Mg4Pt2PdAu in R-3m, substitutional Cu impurity at the Pt site, 1 in every 8 substituted | r²SCAN | ΔE_sub 1.7 eV
Co2AgS4 in I4_1/amd, substitutional P impurity at the S site, 1 in every 16 substituted | r²SCAN | ΔE_sub 0.7 eV
Sr4Ga3Ge in Pmm2, Ca substituting for Sr (next to 5 Ga and 2 Ge), 1 in 16 | HSE | ΔE_sub 0.0 eV
GaAl5P6 in P-4m2, substitutional B impurity at the Al site (site 3 of 3), 1 in every 20 substituted | r²SCAN | ΔE_sub 1.9 eV
Na5CuO2S in P4/mmm, substitutional Mg impurity at the Cu site, 1 in every 4 substituted | HSE (remark: doubtful: it includes the strain energy of another functional's geometry) | ΔE_sub -0.3 eV
Sc3As2Se in C2/m, substitutional Ge impurity at the As site, 1 in every 10 substituted | HSE | ΔE_sub 1.2 eV
SrBi2O4 in R-3m, substitutional Ge impurity at the Bi site, 1 in every 8 substituted | DFT-LDA (remark: doubtful: it includes the strain energy of another functional's geometry) | ΔE_sub -1.0 eV
CuBC4N4 in P-43m, substitutional Sb impurity at the Cu site, 1 in every 4 substituted | r²SCAN | ΔE_sub 3.3 eV
Hf2Sb in I4/mmm, substitutional Si impurity at the Sb site, 1 in every 16 substituted | HSE | ΔE_sub 0.3 eV
CoSi4 in P3_121, substitutional Ge impurity at the Si site (site 2 of 3), 1 in every 24 substituted | HSE | ΔE_sub 0.3 eV
beta-HgS in F-43m, substitutional Sb impurity at the S site, 1 in every 16 substituted | r2SCAN+D3(BJ)-ATM | ΔE_sub 1.6 eV
HfTiSb in P4/nmm, substitutional In impurity at the Sb site, 1 in every 8 substituted | GGA-PBEsol | ΔE_sub 1.2 eV
Ti2InN in P6_3/mmc, substitutional Se impurity at the N site, 1 in every 8 substituted | r²SCAN | ΔE_sub 3.9 eV
NbAu2 in P6/mmm, substitutional Pd impurity at the Nb site, 1 in every 9 substituted | r2SCAN+rVV10 (remark: doubtful) | ΔE_sub 0.9 eV
Ga2AlAs2Sb in P3m1, substitutional Te impurity at the As site (site 1 of 4), 1 in every 12 substituted | r2SCAN+SOC (remark: doubtful) | ΔE_sub 0.8 eV
Y5Ge3 in P6_3/mcm, substitutional Al impurity at the Ge site, 1 in every 12 substituted | r²SCAN | ΔE_sub 1.5 eV
Al6Ge5 in R-3c, substitutional Ni impurity at the Al site, 1 in every 24 substituted | MACE-MPA-0 (machine-learned potential) | ΔE_sub 0.0 eV
Cu2ZnSnS4 in P-42c, Al substituting for Sn, 1 in 4 | PET-MAD-S 1.6+D3(BJ) (machine-learned potential) | ΔE_sub -2.0 eV
Ta2Pt in I4/mcm, substitutional Hf impurity at the Ta site, 1 in every 16 substituted | PET-OMat-S (machine-learned potential) | ΔE_sub -0.4 eV
WMn2 in Fd-3m, substitutional Cr impurity at the Mn site, 1 in every 16 substituted | GGA-PBEsol | ΔE_sub 0.3 eV
Au5Cu3 in Cmmm, substitutional Ni impurity at the Au site (site 1 of 3), 1 in every 20 substituted | r2SCAN+rVV10 | ΔE_sub 0.2 eV
BaIrIn2 in R3m, substitutional Ge impurity at the In site (site 2 of 2), 1 in every 16 substituted | r²SCAN | ΔE_sub 0.0 eV
Hf2CSb in R-3m, substitutional P impurity at the C site, 1 in every 7 substituted | HSE | ΔE_sub -0.2 eV
Na2MnSnSe4 in I-4, substitutional Ga impurity at the Sn site, 1 in every 4 substituted | MS1 (remark: doubtful: it includes the strain energy of another functional's geometry) | ΔE_sub 0.4 eV
tetragonal SrTiO3, substitutional Re impurity at the Ti site, 1 in every 8 substituted | MACE-MPA-0 (machine-learned potential) | ΔE_sub 5.3 eV
TaWMo3N5 in P3m1, substitutional Ti impurity at the W site, 1 in every 4 substituted | MACE-MPA-0 (machine-learned potential) | ΔE_sub -2.7 eV
GaAlAs2 in P3m1, substitutional Sn impurity at the Al site (site 3 of 3), 1 in every 9 substituted | PET-OMat-S (machine-learned potential) | ΔE_sub 1.3 eV
Sc2FeRh5B2 in P4/mbm, substitutional Cu impurity at the Rh site (14-fold site), 1 in every 20 substituted | MACE-MPA-0 (machine-learned potential) | ΔE_sub 1.3 eV
Ga4AlP2As3 in Imm2, substitutional Te impurity at the As site (site 2 of 3), 1 in every 15 substituted | HSE (remark: doubtful: it includes the strain energy of another functional's geometry) | ΔE_sub 1.6 eV
YInSe3 in P3m1, Sb substituting for Se (next to 1 In), 1 in 27 | r2SCAN+D3(BJ) | ΔE_sub 2.9 eV
MgZn7S5Te3 in Cm, Hg substituting for Zn (site 4 of 7), 1 in 14 | DFT-LDA | ΔE_sub 1.3 eV
Sr2Pd3ZnSi4 in C222, substitutional Cu impurity at the Pd site (4-fold site), 1 in every 9 substituted | r2SCAN+rVV10 (remark: doubtful: it includes the strain energy of another functional's geometry) | ΔE_sub 1.0 eV